DFT-HSE06 run on rhombohedral Ca3PbS4 (space group #166) finished: calculated bandgap = 3.00 eV
DFT-r2SCAN run on tetragonal LaZn9Al2 (space group #141) finished: E_form = -0.23 eV per atom
r2SCAN with independent particles and HSE06's gap, at long wavelengths run on orthorhombic CaO3 (space group #41) finished: independent-particle birefringence Δn in the long-wavelength limit = 0.058, n(0) (IPA) = 1.69
DFT-HSE06 run on monoclinic LiGe2VO6 (space group #14) finished: calculated Eg^dir = 3.32 eV, calculated SOC-corrected band gap = 3.32 eV
DFT-r2SCAN run on D019 Fe3Ge (space group P63/mmc), (11-20) surface finished: surface energy σ = 1.81 J/m²
Boltzmann equation in r2SCAN+rVV10 run on In2SbAs (space group I-42d) (remark: without scattering by electrons) finished: ratio of maximum to minimum directional lattice thermal conductivity at 300 K from the Boltzmann transport equation with the r2SCAN functional = 1.05, 300 K lattice thermal conductivity (LTC) in the lowest-κ direction from r2SCAN Boltzmann transport calculations = 12.13 W/m·K, isotropically averaged lattice contribution to the thermal conductivity at 300 K (vdW-corrected r2SCAN) = 12.5 W/m·K
DFT-r2SCAN run on pre-perovskite PTO finished: highest principal lattice thermal conductivity (LTC) at 300 K from an r2SCAN phonon BTE calculation = 2.98 W/m·K
DFT-r2SCAN run on ZrSi2 (space group Cmcm) finished: rms group velocity of electrons at the Fermi energy = 6.57 10⁵ m/s, unscreened plasma frequency along a = 3.97 eV, plasma frequency ωp along b = 2.66 eV, c-axis plasma frequency = 4.36 eV
Boltzmann equation in r2SCAN+rVV10, with Hg's mass set to 65.4 run on tetragonal HgSnAs2 (space group #122), temperature: 300, mass of: Hg, mass: 65.4 (remark: without scattering by electrons) finished: r2SCAN Boltzmann-transport lattice thermal conductivity κ_lat at 300 K, averaged over x, y and z, with the mass of one element artificially changed = 1.88 W/m·K, largest principal value of the r2SCAN BTE lattice thermal conductivity tensor at 300 K with the mass of one element artificially altered = 1.91 W/m·K, lattice thermal conductivity along the least conductive direction at 300 K (BTE, r2SCAN, one element's atomic mass modified) = 1.86 W/m·K, r2SCAN-BTE phonon thermal conductivity anisotropy factor (highest/lowest direction) at 300 K after changing the atomic mass of one element = 1.03, direction-averaged κL at 300 K without isotope scattering (r2SCAN phonon BTE, modified atomic mass for one element) = 1.88 W/m·K, lattice thermal conductivity along the a axis at 300 K from the Boltzmann transport equation in r2SCAN with the atomic mass of one element changed = 1.86 W/m·K
DFT-r2SCAN run on monoclinic Y2Sc3Rh2 (space group #12) finished: magnetic moment per atom = 0.13 Bohr magnetons per atom
DFT-HSE06 run on orthorhombic Pb3SnTe4 (space group #65) finished: calculated Eg^dir = 0.69 eV
DFT-r2SCAN run on orthorhombic ZnTi4N3 (space group #63) finished: V/N = 11.0 Å3/atom